Simulation summary

short-circuited Pt(111)/wurtzite Al0.67Sc0.33N(0001)/Pt(111) capacitor, 10 cation planes thick, ordered alloy with zigzag chains of the rarer cation, fcc Pt strained to fit the film, abrupt single-domain model, at the interface that the polarization points away from / r²SCAN+rVV10 (remark: not checked against measurements) / density of atomic contacts across the interface between film-side N and electrode-side Pt: 10.9 per nm² / minimum d(N–Pt) across the interface (film N, electrode Pt): 2.09 Å / mean contact distance d(N_film–Pt_electrode): 2.12 Å / density of atomic contacts across the interface between film-side Sc and electrode-side Pt: 14.5 per nm² / minimum d(Sc–Pt) across the interface (film Sc, electrode Pt): 2.66 Å / mean contact distance d(Sc_film–Pt_electrode): 3.32 Å